Simulation summary

Calculations on ordered Cd0.8Zn0.2S (I-4m2, no. 119) with DFT (r2SCAN) yield a lowest q = 0 optical phonon frequency ν_opt (minus sign if imaginary) of 42.16 cm^-1.
With SevenNet-0 (machine-learned potential), we obtain for Ba2Bi2O2S3 (C2/m, no. 12) a mean atomic volume of 26.3 A^3/atom.